Calculated properties

formula & system & method & net moment [μB per atom] \\
\hline
SbVTeSe$_3$ & atomically thin sheet & PBE & 0.17 \\